{"compound": "CuGaMg4", "space_group": "C2/c", "method": "DFT-r2SCAN", "real dielectric function ε1(633 nm)": -24, "imaginary part of the dielectric function at 633 nm": 23}
{"compound": "SSeSi", "space_group": "Ima2", "method": "r2SCAN+rVV10", "hole effective mass along the a axis [m0]": 1.2, "hole effective mass along the c axis [m0]": 1.4, "hole effective mass along b [m0]": 9.5}
{"compound": "C2H12Cl4N4O2OsS2", "space_group": "P-4", "method": "r2SCAN+rVV10", "bulk-to-shear modulus ratio": 2.24, "speed of sound (longitudinal) [km/s]": 3.35, "transverse acoustic velocity [km/s]": 1.77, "Debye velocity [km/s]": 1.98, "Debye temperature [K]": 259, "theoretical minimum κL [W m⁻¹ K⁻¹]": 0.74}
{"compound": "MnO6Sb2Se", "space_group": "C2/c", "method": "r2SCAN+U", "single-crystal elastic constant C11 [GPa]": 102, "single-crystal elastic constant C12 [GPa]": 33.6, "single-crystal elastic constant C13 [GPa]": 17.5, "single-crystal elastic constant C22 [GPa]": 90.9, "single-crystal elastic constant C23 [GPa]": -5.7, "single-crystal elastic constant C33 [GPa]": 63.3}
{"compound": "B2CdO6Pb2", "space_group": "C2/m", "method": "DFT-r2SCAN", "dNN(B–O) [Å]": 1.36, "dNN(Cd–O) [Å]": 2.24, "dNN(Pb–O) [Å]": 2.49}
{"compound": "Ag2CoSc8", "space_group": "Cm", "method": "DFT-r2SCAN", "plasma energy [eV]": 1.77, "root-mean-square Fermi velocity [×10⁵ m/s]": 2.01, "product of electrical resistivity ρ and carrier mean free path λ [×10⁻¹⁶ Ω m²]": 34.2, "minimum plasma frequency [eV]": 1.29, "ωp,max [eV]": 2.30, "ρ0λ along the best axis [×10⁻¹⁶ Ω m²]": 22.7}
{"compound": "CuPRbS4", "space_group": "I4/mcm", "method": "r2SCAN+rVV10", "net magnetic moment μ [μ_B/atom]": 0.00}
{"compound": "CoFe3Ta2", "space_group": "P63/mmc", "method": "DFT-r2SCAN", "calculated electronic band gap [eV]": 0.00}
{"compound": "CaNiIr2Ga4", "space_group": "R-3m", "method": "DFT-r2SCAN", "imaginary part of the interband dielectric function at 0.5 eV": 51, "imaginary part of the interband dielectric function at 0.75 eV": 33, "imaginary part of the interband dielectric function at 1 eV": 23, "imaginary part of the interband dielectric function at 1.25 eV": 24, "imaginary part of the interband dielectric function at 1.5 eV": 19, "imaginary part of the interband dielectric function at 2 eV": 18}
{"compound": "Cl2Li4O", "space_group": "I4/mmm", "method": "DFT-r2SCAN", "formation energy [eV atom⁻¹]": -2.02}
{"compound": "V4Mo2Al3", "space_group": "C2/m", "method": "DFT-r2SCAN", "Vzz(Mo) [×10²¹ V/m²]": -4.18, "(Vxx − Vyy)/Vzz at the Mo site": 0.95, "magnitude of CQ(Mo) [MHz]": 2.22, "highest NQR transition frequency for Mo [MHz]": 0.593}
{"compound": "CaNiPt", "space_group": "Imma", "method": "DFT-r2SCAN", "reflectivity (450 nm) [%]": 50, "reflectivity (550 nm) [%]": 55, "reflectivity (633 nm) [%]": 59, "reflectivity (650 nm) [%]": 59}